[r2SCAN meta-GGA] Ge transport along the (10-12)/[1-210] symmetric tilt grain boundary in hexagonal close-packed Ru (remark: this method missed its lab check): excess energy of Ge on a substitutional site over the most favorable Ge configuration there = 0.00 eV, energy of the Ge_Ru–v_Ru pair above the most favourable Ge configuration there = 1.13 eV, relative energy of the Ge interstitial or interstitialcy, referenced to the most stable Ge state there = 3.35 eV
[r2SCAN meta-GGA] amorphous phase of In-Ga-Zn-O with 3:2:1 cation stoichiometry, O atom (neighbours Ga at 1.91 Å (which has 4 O), In at 2.05 Å (5 O), In at 2.14 Å (5 O); 2.52 Å from the defect) at an O vacancy holding one H (charge -1; as H on metal; the missing O was bonded to 2 In, 1 Ga and 1 Zn; nearest metals Ga at 1.9 Å, Zn at 2.1 Å, In at 2.2 Å, In at 2.4 Å and In at 3.6 Å) (remark: such values missed their lab check; a learned potential made the glass; it may ionize in a larger cell; metals trap two of the electrons, and in HSE06 such forms are almost never as stable as charge +1): ¹⁷O quadrupolar coupling constant C_Q = 3.50 MHz, quadrupolar asymmetry parameter η_Q = 0.44
[PW6B95-D3(BJ)//ωB97X-D3(BJ)] vapor-phase conversion of GeH4 and AlI3 into GeH3I and AlHI2 by exchange of ligands (remark: not checked against measurements): enthalpy change of the reaction at 298 K = 64.2 kJ mol⁻¹
[TASK on r²SCAN geometries] GaP (F-43m) with Si replacing 1.56% of the Ga atoms (3.9×10²⁰ cm⁻³), without spin-orbit coupling, periodic arrangement of neutral dopant atoms, undoped bulk r2SCAN cell dimensions (remark: the same calculation in HSE06 missed its lab check; the sampled k-points may miss some valleys): E_F − E_V = 2.441 eV, electron conductivity effective mass = 0.382 m0, unscreened plasma energy ħω_p = 1.18 eV
[r²SCAN+rVV10] (2×1)-reconstructed Si(100) surface with each dimer atom capped by a single H, band of the antisymmetric deformation of CH3 bonded to C (mixed with the C-O stretch of O bonded to C and Ir; 9 modes per cell) at the reacting site after the step Si-H* + Ir(acac)3 → Si-Ir(acac)2* + Hacac, cell area 1.2 nm² (remark: the product may have lower forms): lowest harmonic frequency in the band = 1427 cm^-1, highest harmonic frequency in the band = 1483 cm^-1
[r²SCAN+rVV10 with PBEsol's Born charges and ε∞] KTaO3 with the perovskite structure, (110) film at 0% biaxial strain, space group Pm-3m, pseudocubic axes a ≤ b, single domain at 0 K and fixed strain (remark: this method missed its lab check; the soft mode is very sensitive to the pseudopotentials): ΔD/(ε_0 ΔE) normal to the film between E = ±1 MV/cm = 152, P(1 MV/cm) − P(0) along the film normal = 13.40 μC/cm2, stored energy density at an out-of-plane field of 1 MV/cm = 5.57 J/cm³
[PBEsol on HSE06 geometries] polar orthorhombic HfO2 in No. 29, Sc–vacancy defect pair (Sc_Hf–V_O), charge +2, spin 1/2, on the O site with 3 Hf at a mean 2.10 Å, about C1 symmetry, nucleus: Hf with 7 O at 2.09 to 2.20 Å, 2.15 Å from the atom with the most spin (remark: the electron may be partly the host's own): Voronoi spin population of the atom = -0.009 electrons
[r²SCAN+rVV10] amorphous-phase CaMgSi2O6, reaction Ca-O + H2 → Ca-H + H-O of one molecule with one Ca-O bond, at one 2.45 Å bond picked for a low product, with the attacked Ca bonded to 5 O, and the leaving O to 1 Si, 1 Mg and 1 Ca at angles of 98° and 137° to the bond (remark: this method missed its lab check on reaction energies; a learned potential made the glass; other bonds change too; the search is unsure in glasses with a metal): E(product) − E(empty glass) − E(free molecule) = 0.69 eV
[DFT (PBEsol)] 4H-SiC in P63mc, Ga on C's site, 4H polytype, hexagonal (h) C site, neutral, 1 unpaired electron (remark: rough, as its electronic state depends on the k-points): d_NN(Ga–Si) = 2.16 Å, Ga–Si distance to the 2nd nearest Si atom = 2.17 Å, gallium–silicon separation for the 3rd to 4th closest neighbouring silicon atoms = 2.17 Å
[r²SCAN + Landauer transport] silver at a Σ7 (321)[-111] symmetrical tilt grain boundary in body-centered cubic molybdenum, replacing Mo, 5.38 solute atoms per nm² (remark: this method missed its lab check on pure metals' clean boundaries; the solute changed the boundary's structure; may not be converged): change in specific resistance relative to the clean grain boundary = 0.246 fΩ m², specific resistance (resistance × area) = 1.01 fΩ m², electron reflection coefficient R (mean) = 54.7 %, area-normalized Landauer conductance = 0.5402 ×10¹⁵ S/m²
[RPBE on r²SCAN geometries] cubic Mo3Si in No. 223, Fe_i diffusion (remark: not checked against measurements): activation energy for migration in three dimensions = 0.90 eV, transition-state solution energy of Fe, highest saddle, vs. elemental bulk Fe = 5.43 eV
[HSE06 hybrid DFT] HfO2:(Mg,Mo) in the polar Pca2₁ phase, on 6.25% and 6.25% of cation sites respectively, stress-free, Hf28Mg2Mo2O64 SQS supercell, one configuration (remark: not checked against measurements): lattice constant a = 5.252 Å, b-axis length = 5.011 Å, c-axis lattice parameter = 5.051 Å
[rev-vdW-DF2] the reaction SiH3N(CH3)2* → N(CH3)2* + SiH3* on Si-terminated CoSi2(111) precovered with 3.6 CO per nm², 1.12 nm² cell (remark: this method missed its lab check on clean surfaces' barriers; a lower path may have been missed; any barrier to entering the layer is left out): TS energy vs. gas-phase reactant = -0.29 eV
[rev-vdW-DF2] reaction Mo(N(CH3)2)4* → Mo(N(CH3)2)3* + N(CH3)2* on Si-terminated tetragonal MoSi2(112) precovered with 4.8 CH3 per nm², surface cell area 1.65 nm² (remark: the surface itself rearranges; the layer rearranges into a higher form than its reference, and a lower one may exist; DFT didn't follow the whole path): length of the breaking Mo-N bond in the transition state = 3.14 Å, transition-state imaginary-mode wavenumber with immobile slab atoms, sign dropped = 106 cm^-1, net charge on the adsorbate at the saddle point (Bader partitioning) = -0.10 e, zero-point vibrational energy correction to the forward reaction barrier = 0.07 eV
[r2SCAN meta-GGA] amorphous In-Zn oxide (In:Zn = 2:1), In atom (bonded to 5 O; to 6 O without the defect; 2.05 Å from the defect) at an O vacancy (charge 0; the missing O was bonded to 3 In and 1 Zn; nearest metals In at 1.6 Å, Zn at 1.8 Å, In at 2.0 Å, In at 2.9 Å and In at 3.7 Å) (remark: not checked against measurements; a learned potential made the glass; includes a lasting rearrangement of the glass; with the core hole its sign may differ): initial-state chemical shift of the In 1s binding energy from its mean in the defect-free film = 0.15 eV, initial-state In 1s core-level binding energy shift relative to the same atom in the defect-free structure = 0.86 eV
[RPBE//rev-vdW-DF2] surface reaction CCC_ads → C2_ads + C_ads over Ni(111) (remark: not checked against measurements): surface reaction energy ΔE, each adsorbate in its own cell = 0.34 eV